Calculated properties

At the mTASK level, LiAgTa2O6 in R3 shows a calculated lowest direct band-gap energy E_dir of 3.169 eV.